First-principles data

[DFT (PBE)] MgZn4O5 (Cm), -1% biaxial strain in the (100) plane: cell volume per atom = 12.2 A^3/atom
[DFT (r2SCAN)] MgCdZnTe3 (P3m1): formation energy = -0.71 eV/atom